We ran B3LYP-D4/C-PCM with no outer waters on aqueous [Al(OH)4]⁻ (tetrahedral, singlet) and found that its shortest Al–OH bond length is 1.768 Å and its Al–OH bond length (max) is 1.773 Å.